Simulation summary

BiSbSe3 in Cm by HSE12s (remark: doubtful: it includes the strain energy of another functional's geometry) => E − E(P21/m ordering) -4.840 meV per atom